Computed values

InGaAsP (space group Pmm2), neutral Ga-on-As antisite (next to 4 Ga), 24-atom cell, from the pure elements by revPBE (remark: doubtful: it includes the strain energy of another functional's geometry) -> E_form 2.14 eV
ReGe2 (space group C2/m, No. 12), (100)-oriented surface, d_slab = 12.0 Å by r2SCAN meta-GGA -> mean nearest-neighbor separation 2.524 angstrom, distance between the top and bottom atomic planes of the slab 10.03 angstrom, shortest nearest-neighbor distance 2.469 angstrom
cuprite (Cu2O), neutral copper vacancy, O-rich case, periodic cell with 48 atoms by MACE-MPA-0 (machine-learned potential) -> E_form -0.65 eV
SnMo3S8 (space group P-6m2, No. 187), neutral sulfur vacancy (site 3 of 4), simulation box of 36 atoms by PBE+D3(BJ) -> electronic density of states near the Fermi level (within about 0.4 eV) 0.163 states/eV per atom
YTaO4 (space group Cmmm, No. 65) by HSE06 hybrid DFT -> computed bandgap 4.17 eV [measured: YTaO4 (phase not stated): optical gap = 5.1 eV (undoped, absorption and luminescence spectra)]
LaRu3Si2 (space group P6/mmm), Ga substituting for Si, 25% Ga by DFT (PBE) -> lattice parameter a 5.672 angstrom, lattice parameter c 3.679 angstrom, mean distance between the dopant and its 6 nearest neighbours 2.534 angstrom, atomic volume change ΔΩ/Ω0 1.224 %
Ti2IrCo2Al (space group Amm2) by PET-OMat-S (machine-learned potential) -> bulk modulus 175 GPa
CrMoN2 (space group P6_3/mmc, No. 194) by DFT (PBEsol) -> lattice parameter a 2.741 angstrom, lattice parameter c 10.85 angstrom
VMnB2 (space group Amm2, No. 38) by DFT-LDA -> computed bandgap 0.00 eV
Ag2In (space group R3m, No. 160) by MACE-MPA-0 (machine-learned potential) -> volume 20.2 Å3/atom
MgPb3O4 (space group I4mm) by DFT-LDA (remark: doubtful: the cell and its end members may not have kept one structure) -> ΔH_mix relative to PbO (P4/nmm) and MgO (P4/nmm) 24.47 meV per atom
CoFe (space group Cmmm, No. 65) by DFT (PBE) -> lattice parameter a 2.832 angstrom, b lattice parameter 4.042 angstrom, lattice parameter c 4.002 angstrom, calculated density 8.321 g/cc, mean nearest-neighbor separation 2.451 angstrom, shortest nearest-neighbor distance 2.451 angstrom [measured: CoFe (wairauite, Pm-3m): density = 8.23 g/cm³ (calculated from X-ray cell)]
HfZrN2 (space group P-3m1) by LAK -> electronic density of states near the Fermi level (within about 0.4 eV) 0.243 states/eV per atom
cubic Laves phase ZrNi2, yttrium replacing zirconium, 1/8 substitution by DFT (PBE) -> lattice parameter a 6.999 angstrom, mean distance between the dopant and its 16 nearest neighbours 2.974 angstrom, atomic volume change ΔΩ/Ω0 1.241 %
W2SSe3 (space group P3m1, No. 156), bromine replacing selenium (site 3 of 3), 16.7% Br substitution by PBE+D3(BJ) -> lattice parameter a 3.231 angstrom, lattice parameter c 12.85 angstrom, mean distance between the dopant and its 3 nearest neighbours 2.706 angstrom, atomic volume change ΔΩ/Ω0 1.042 %
YSc2InN4 (space group I-4m2, No. 119) by PET-MAD-S 1.6 (machine-learned potential) -> lowest ω_opt(Γ) (< 0 if imaginary) 149.3 cm⁻¹
RuPdSi4 (space group R-3m, No. 166) by DFT (PBE) -> electronic density of states near the Fermi level (within about 0.2 eV) 0.342 states/eV per atom
ZrTiSi2 (space group P2_1/m, No. 11) by PET-MAD-S 1.6 (machine-learned potential) -> E_form -0.87 eV/atom
Cd3HgSeTe3 (space group R3m, No. 160), (11-20)-oriented surface, d_slab = 9.1 Å by DFT (PBEsol) -> mean nearest-neighbor separation 2.713 angstrom, distance between the top and bottom atomic planes of the slab 7.573 angstrom, shortest nearest-neighbor distance 2.600 angstrom
Cd3SeTe2 (space group Imm2, No. 44), (010)-oriented surface, d_slab = 20.2 Å by DFT (PBEsol) -> computed smallest direct gap 0.897 eV
Na2ReIBr5, 2D form by DFT (PBEsol) (remark: doubtful: the cell and its end members may not have kept one structure) -> E_mix (reference: Na2ReI6 and Na2ReBr6 sheets of the same type) 1.674 meV per atom
Sr2CaPbO (space group P4/mmm, No. 123) by MACE-MPA-0 (machine-learned potential) -> Hill-averaged shear modulus GH 34.61 GPa, E_VRH 83.21 GPa, highest zone-center phonon frequency of the computed cell 232.9 cm⁻¹, isotropic Poisson ratio (VRH) 0.202, polycrystalline longitudinal elastic wave velocity vl 4.110 km s⁻¹, polycrystalline shear wave velocity 2.511 km s⁻¹
TiMoRe2 (space group Fm-3m, No. 225), (110)-oriented surface, d_slab = 4.4 Å by DFT (PBEsol) (remark: doubtful) -> electronic density of states near the Fermi level (within about 0.2 eV) 0.929 states/eV per atom
PdCrSb2, (10-10) film, about 7 Å thick, with As for the outermost Sb by DFT (PBE) -> electronic density of states near the Fermi level (within about 0.2 eV) 0.541 states/eV per atom, degree of spin polarisation around EF 4.39 %, max. atomic spin moment ms 2.879 μB